Simulation summary

[GGA-PBEsol] Pd6MnNiS8 (P2/m), uniaxial [100] strain of +0.5%: magnetic moment = 0.22 μB per atom
[LDA] ZrTiS4 (P2/m), -1.5% (100) biaxial strain: volume = 18.6 Å³ per atom
[GGA-PBEsol] ZrS (P4/nmm): density of states within about 0.2 eV of the Fermi level = 0.590 states/eV per atom, mean Fermi velocity = 5.669 10⁵ m/s
[WC] YCuZnIn2 (I4mm) (remark: doubtful: it includes the strain energy of another functional's geometry): formation energy = -0.32 eV per atom